First-principles data

Compound & System & Functional & Remark & Ga 2p ΔBE, initial-state part (with defect minus without, same atom) [eV] & Final-state relaxation contribution to the Ga 2p BE shift vs. the same atom with no defect [eV] \\
\hline
SiO2 on GaN(1-100) & Ga atom (bonded to 3 N at 1.99 to 2.02 Å; 0.0 Å from the defect's centre; 0.6 Å into the GaN from the interface) at a Ga dangling bond (backed by three N) (charge 0; spin moment 1 μB; 0.6 Å into the GaN from the interface) in a stack & PBEsol ΔSCF on HSE06 geometries & atoms' shifts narrowly missed their lab check; one small model of the interface & 0.23 & -0.11 \\